Calculated properties

crystal, symmetry, case, theory, remark, result
(110) Ba2FeBiO6 surface, Fm-3m, film 8.7 angstroms in thickness, r2SCAN, not the ground state, max. atomic spin moment m_s 3.971 Bohr magnetons
SbSe2, C2/m, -, rev-vdW-DF2, -, theoretical band gap E_g 0.63 eV
Zr3Ni4Si4, Immm, "Hf substituting for Zr (12-fold site), 1 in 9", LDA, doubtful: it includes the strain energy of another functional's geometry, substitution energy E_sub 0.04 eV
Hf4SSe6Te, Cm, "atomically thin sheet, number of layers: 1", HSE06+D3, -, mean NN distance 2.644 Å; distance between the outermost atomic planes 3.504 Å; a-axis lattice constant 3.761 Å; cell length b 12.98 Å
(110) Au7Ag2In2 surface, C2/m, film 12.4 angstroms in thickness, HSE06, "doubtful: the cells may differ in a second way, such as a distortion that only some of them made, so their differences needn't come from the stated change", vacuum work function 4.36 eV
HfTaS2Se2, -, "Sb at the Hf position (SbHf) in a sheet, sublattice concentration 1/6", PBEsol, "doubtful: a missing or small moment may come from starting with too little spin, or none", theoretical E_gap (HOMO-LUMO) 0.000 eV
CdZn2Se3, P2_1/m, "atomically thin sheet, 2 monolayers", PET-OMAD-S+D3(BJ) (machine-learned potential), -, energy of cleavage 0.68 J/m2
Pd3As, P1, "neutral H in an interstitial position (H_{i}), in the palladium-rich limit, using a cell of 32 atoms", HSE06, doubtful: it includes the strain energy of another functional's geometry, defect formation enthalpy ΔH_f 0.11 eV
K2NaMnCl6, I4/m, "neutral interstitial K (K_{i}), relative to the pure elements, supercell of 30 atoms", PET-OMat-S (machine-learned potential), -, defect formation enthalpy ΔH_f -1.84 eV
(10-11) Nb2V3Mo2 surface, R-3m, film 11.2 angstroms in thickness, PBEsol, -, specific surface energy 3.06 J/m2
K2ScRuO6, Fm-3m, "neutral O vacancy, 40-atom cell, from the pure elements", LDA, doubtful: it includes the strain energy of another functional's geometry, defect formation enthalpy ΔH_f 2.28 eV
Cd4Hg2Se3Te3, P3m1, "neutral Cd vacancy (VCd) (site 3 of 4), relative to the pure elements, supercell of 36 atoms", r2SCAN, doubtful, defect formation enthalpy ΔH_f 3.48 eV